DFT results

formula; space group; system; theory; remark; result
tetragonal AgCd2AlTe4 (102) surface; I-42m; slab: large; the study of adsorption in HSE06 (starting from r²SCAN+rVV10's structures); -; CO adsorption energy (HSE06) -0.45 eV
Ta2Nb2Ru; I4/mmm; (110) surface; the study of adsorption in HSE06 (starting from r²SCAN's structures); -; adsorption energy E_ads of H at the HSE06 level -1.171 eV
monoclinic magnesium pyrovanadate (Mg2V2O7); C2/c; -; HSE06; -; calculated Eg 4.76 eV
cubic Gd7LuV8F48; Fm-3m; -; r²SCAN+U; the magnetic order is undecided; "largest local moment 6.84 μB; saturation magnetisation μ_0M_s 0.34 T; energy change from FM to the most stable non-FM ordering -2 meV per magnetic atom"
orthorhombic YGe2; Cmmm; -; r2SCAN; -; enthalpy of formation -0.65 eV/atom
monoclinic CrGe3S8F48; C2/m; -; r²SCAN+rVV10; the magnetic order is undecided; "largest local moment 1.60 μB; saturation magnetisation μ_0M_s 0.03 T; energy change from FM to the most stable non-FM ordering 0.0 meV per magnetic atom"
monoclinic BaGdCl5; C2/c; -; r²SCAN+rVV10; -; compression modulus 45 GPa
tetragonal Fe6CoSi; P4/mmm; B interstitial (B_i); r2SCAN; -; "E_bind (single B interstitial) -1.26 eV; relaxation volume Ω_rel of an interstitial boron atom 10.7 Å3; net spin moment change of the simulation cell after inserting one boron atom -0.16 μB"
triclinic Sr4Hf3GeO12 (001) surface; P-1; -; r2SCAN; -; surface energy σ 1.28 J/m^2
monoclinic SbTeSe; C2/m; -; optB86b-vdW; -; "calculated density 6.04 g/cm^3; energy above the convex hull of competing phases 66 meV per atom; D(EF) 0.24 per eV per atom"
tetragonal Ac2BiO2; I4/mmm; -; r2SCAN; -; calculated Eg 0.00 eV
scheelite calcium tungstate; -; -; r2SCAN; -; calculated Eg 4.58 eV
orthorhombic Mg2ZrIr3 (132) surface; Cmmm; -; r2SCAN; -; work function φ 4.36 eV
monoclinic TiTaC (100) surface; C2/m; -; RPBE; -; energy of hydrogen adsorption with the revised Perdew–Burke–Ernzerhof (RPBE) functional -1.226 eV
TlSn2Te3; Immm; -; r2SCAN; -; magnetic moment 0.00 μB per atom
H-LaBO3; P21/m; -; HSE06; -; magnetic moment 0.00 μB per atom